DFT results

LAK on r²SCAN geometries predicts that 3C-SiC:As (F-43m, 1.56% of C sites, [As] = 7.6×10²⁰ cm⁻³) (periodic neutral impurities, r2SCAN lattice of the undoped host, spin-orbit coupling neglected) (remark: not checked against measurements; the Fermi level is uncertain) has a Fermi energy measured from the bottom of the conduction band of 0.368 eV.

B3LYP-D4/C-PCM predicts that the first transition state in the aqueous cleavage of the Zn-O bond of Zn(OH)(H2O)2-OGa(OH)2(H2O) (a cluster model of an oxide of In, Ga, Zn or Sn, such as IGZO or ITO) by H3PO4 (3 further explicit waters, etchant at 1 mol/L, a path on which the metal first binds the new group; at this point: Zn-O forms) has a Zn–O(leaving group) distance of 1.970 Å, an imaginary frequency magnitude of 77 1/cm, a r(Zn–O, forming) of 2.864 Å and an angle of the bond being formed to the leaving-group bond of 91 °.

ωB97M-V//ωB97X-D3(BJ) predicts that gaseous Mo(allyl)(CO)2 (name: (allyl)dicarbonylmolybdenum) (remark: not checked against measurements; a ground state's spin is unsure) has a vertical IE of 7.18 eV, an adiabatic IE of 6.60 eV, a vertical electron affinity of 1.37 eV and an electron affinity (adiabatic) of 1.66 eV.

HISS gives O-vacancy defect near the interface of an amorphous Al2O3 film on amorphous SiO2 (2-coordinated site (all Si) in amorphous SiO2, 3.1 Å away from interface 1) (remark: one site in one model; a metastable level in HSE06; includes a wider rearrangement of the stack; the same calculation in HSE06 missed its lab check) a Fermi level above the amorphous Al2O3 VBM at which charge states +2 and +1 have equal formation energy of 3.22 eV and a Fermi level above the amorphous Al2O3 VBM at which charge states +1 and 0 have equal formation energy of 1.97 eV.

RPBE-D3//r²SCAN+rVV10 gives the HCOOH + bare rutile SnO2(110) system (coverage 0.78 per nm², reacted: split into CHO2 (on Sn) and H (on O), 1 O-H bond opened) (remark: depends on the slab's thickness; other products may be lower) an adsorption energy of the reacted state relative to the gas-phase molecule (negative if exothermic) of -2.25 eV.

harmonic transition-state theory on optB88-vdW//rev-vdW-DF2 gives breakdown of (CH3)2NNH2 already adsorbed on tungsten (110) into N(CH3)2* and NH2* (remark: the same calculation in rev-vdW-DF2 missed its lab check on barriers) a log10 k_fwd (s⁻¹) at 200 °C of 11.4, a log10 k_fwd (s⁻¹) at 300 °C of 11.7, a log10 k_fwd (s⁻¹) at 400 °C of 12.0, a 300 °C reverse rate constant per site at unit coverages, log10(k/s⁻¹) of -10.6 and a log10 of the reactive sticking coefficient at 300 °C of 0.0.

HSE06 on r²SCAN+rVV10 geometries predicts that Zr-substituted perovskite SrTiO3 (1 Zr on Ti sites per 4 formula units) ((110)-oriented film under 0% biaxial strain, space group P1) (remark: not checked against measurements; for one orientation of the dopants) has a calculated electronic band gap of 3.85 eV.

rev-vdW-DF2 predicts that NH3* on Al-terminated Al3Ti(110) (remark: this method missed its lab check on binding energies) has a free energy of adsorption with harmonic vibrational contributions at 200 °C and 10 Pa of 0.25 eV, a free energy of adsorption with harmonic vibrational contributions at 300 °C and 10 Pa of 0.46 eV and a free energy of adsorption with harmonic vibrational contributions at 400 °C and 10 Pa of 0.66 eV.

HSE06 (partly with r²SCAN force constants) + T-matrix and Boltzmann transport predicts that F at an interstitial site in α-aluminum oxide (charge state -1, free-carrier scattering neglected, directionally averaged) (remark: the same calculation in r2SCAN missed its lab check on dopants that give free carriers; the defect's scattering is probably a little low) has a lattice thermal conductivity (LTC) with 1 × 10^17 defects/cm^3 at room temperature of 37.3 W/(m·K), a κ_ph (T = 300 K, n_def = 1 × 10¹⁸ cm⁻³) of 37.2 W/(m·K), a phononic thermal conductivity at room temperature with 1 × 10¹⁹ defects per cubic centimetre of 36.5 W/(m·K), a lattice heat conductivity for 1 × 10²⁰ defects per cubic centimetre at room temperature of 31.3 W/(m·K) and a lattice thermal conductivity κ_L (300 K, 1e21 defects/cm³) of 18.8 W/(m·K).

r²SCAN+rVV10 gives iodoethane adsorbed on bare Mo(110) (1.12 nm² cell) a shortest distance from the molecule's I to the surface's Mo of 2.80 Å, a maximum C-I bond elongation upon adsorption of 5 % and a net molecular charge in the adsorbed state (Bader partitioning) of -0.11 e.

HSE06-D3(BJ) on r²SCAN+rVV10 geometries predicts that a 5-layer stack of BN in Ab Bc Ab Ba Cb stacking (sites lettered from the bottom, anions in capitals) (remark: not checked against measurements) has an electrostatic potential jump from the vacuum below to the vacuum above of -118.9 mV and an out-of-plane 2D polarization (positive upward) of -1.053 pC/m.

HSE06 gives a P–H defect pair (P_C–H_i) in 4H-silicon carbide (4H polytype, charge +1, spin 1/2, on the hexagonal site of C, about Cs symmetry, nucleus: Si with 4 C at 1.87 to 1.89 Å, 4.08 Å from the atom with the most spin, mean of 2 alike) (remark: this charge is never the stable one; the isotropic part lacks core polarization) a ²⁹Si HFC A_xx (principal value of smallest magnitude) of -13.7 MHz, a ²⁹Si A-tensor principal component of second-largest magnitude of -14.0 MHz and a ²⁹Si HF tensor principal value A_ii (largest in magnitude) of -18.8 MHz.

LDA gives P42/nmc-phase ZrO2 whose cation sites are 6.25% Sc and whose O sites are 1.56% vacant, the vacancies compensating the dopant (epitaxially strained to the (111) plane of the polar phase at +1% biaxial strain, in its own lowest-energy orientation, single Zr30Sc2O63 SQS) (remark: the same calculation in r2SCAN+rVV10 missed its lab check) a mean static relative permittivity at constant strain of 41.5, a static permittivity normal to the film at fixed strain, with its fourfold axis at about 55° to the film's normal of 32.4, a lowest principal static dielectric constant at constant strain of 20.8, an intermediate principal static κ at fixed strain of 42.4 and a highest principal static relative permittivity at constant strain of 61.4.

r²SCAN predicts that F on O's site in amorphous In-Zn oxide (In:Zn = 2:1) (Fermi level at the conduction band minimum, against ½F2 and ½O2) (remark: a learned potential made the glass; not checked against measurements; only 8 of 16 sites gave a value; the sites that gave a value needn't be typical; some sites trap no further electrons; some of its traps are shallow in r2SCAN, and may ionise in a larger cell) has a standard deviation of the formation energy over sites, charge state -1 of 0.59 eV.

r²SCAN gives an In atom (bonded to 5 O; to 6 O without the defect; 3.58 Å from the defect) at an O vacancy (charge 0; the missing O was bonded to 4 In; nearest metals In at 1.9 Å, In at 2.1 Å, In at 2.3 Å, In at 3.0 Å and Ga at 3.2 Å) in amorphous indium-gallium oxide (3:1 In:Ga) (remark: such values missed their lab check, which had only other elements; a learned potential made the glass; it may ionize in a larger cell) an indium-115 quadrupolar coupling C_Q of 264 MHz and an asymmetry parameter of the nuclear quadrupole interaction of 0.34.

HSE06 gives H at an interstitial site in zinc blende aluminum arsenide in F-43m a shortest H–As bond length, q = +1 of 1.52 Å.

PBEsol ΔSCF on r²SCAN+rVV10 geometries gives a surface Ga atom (bonded to 3 O, and to N of the adsorbate; 1.0 Å below the adsorbate-free surface's top heavy atom) beside reacted Zr(NMe2)4 (turned into C8H25N4Zr (with H from the slab, on Ga and O)) on am-InGaZnO4 with a surface OH concentration of 6.9 per nm² (surface coverage 0.86 nm⁻²) (remark: its lab check passed, but had no case like this; one small patch, and a learned potential made the glass; the surface is metastable, as it has a lower form; its calibration, in a metal, may not carry over; other products may be lower) an E_B(Ga 2p3/2) (adsorbate-free surface E_vac = 0, calibrated to one experimental line) of 1121.68 eV.

ωB97M-V/SMD//B3LYP-D4 with 12 explicit outer waters predicts that the aqueous equilibrium [FeCl4]⁻ + Cl⁻ + H2O ⇌ [FeCl5(H2O)]²⁻ (remark: this method missed its lab check; the method's mean absolute error on like measurements is 1.8 log units) has a log10 of the stability constant at 25 °C of -1.9 and a standard molar Gibbs energy of reaction at 25 °C of 10.8 kJ/mol.

LDA gives monoclinic (P21/c) Hf0.5Zr0.5O2 where Y and Sc occupy 3.12% and 3.12% of the cation sites and compensating vacancies occupy 1.56% of the O sites (zero stress, one Hf15Zr15YScO63 special quasirandom structure (SQS)) (remark: not checked against measurements) an energy relative to the polar orthorhombic Pca2_1 phase of -38.3 meV per formula unit.

r²SCAN+rVV10 gives a surface Al atom (bonded to 6 Ni and 4 Al, and to Cl of the adsorbate; level with the adsorbate-free surface's top heavy atom; one of 4 alike) beside reacted Cl2 (split into 2 × Cl (on Al and Ni)) on bare NiAl(110) (coverage 1.08 per nm²) (remark: other products may be lower) a minimum bond distance r_min(Al–Ni) of 2.42 Å, a d_max(Al–Ni) of 2.54 Å, a shortest Al–Al bond length of 2.81 Å, a maximum bond distance r_max(Al–Al) of 2.92 Å and an aluminum–chlorine bond distance to the adsorbate of 2.61 Å.

r²SCAN+rVV10//rev-vdW-DF2 gives N–Si bond cleavage in adsorbed SiN, leaving N* and Si*, on tetragonal WSi2(112) with Si termination (remark: not checked against measurements; the surface itself rearranges) a reaction energy with each species adsorbed separately of 0.00 eV.

r²SCAN predicts that a C–N defect pair (C_Si–N_i) in c-silicon (most favourable atomic arrangement for each defect charge) has an algebraically smallest eigenvalue of P_ij, the elastic dipole tensor, in the 0 charge state (positive if the crystal expands) of -23.4 eV, a median of the three elastic dipole tensor eigenvalues for the defect with charge 0 (positive when the crystal tends to expand) of -11.9 eV and a largest principal value of the elastic dipole tensor in charge state 0 (positive for lattice expansion) of -1.3 eV.

LDA gives tetragonal (P42/nmc) HfO2 with Sr on 3.12% of the cation sites and compensating vacancies on 1.56% of the O sites (clamped to the polar phase's (001) plane at -3% biaxial strain, in its own lowest orientation, one quasi-random Hf31SrO63 cell) (remark: the same calculation in r2SCAN+rVV10 missed its lab check; the tetragonal cell is distorted, and is tetragonal only on average) a mean static relative permittivity at constant strain of 30.5, a static ε_33^S/ε_0 (axis 3 along both the film normal and the fourfold axis) of 34.7, a lowest principal static dielectric constant at constant strain of 23.1, an intermediate principal static κ at fixed strain of 30.9 and a highest principal static relative permittivity at constant strain of 37.4.

B2GP-PLYP-D3(BJ)//ωB97X-D3(BJ) gives the gas-phase dissociation GaCl2(NH2) → GaCl2 + NH2 (remark: not checked against measurements) a ΔE_diss(0 K) of 3.69 eV.